- NaLiGa2Te4 (sodium lithium gallium telluride) (I-4, tetragonal): DFT-r2SCAN (remark: doubtful: the cell and its end members may not have kept one structure) ΔE_mix vs. I-42d LiGaTe2 and I-42d NaGaTe2 16.21 meV/atom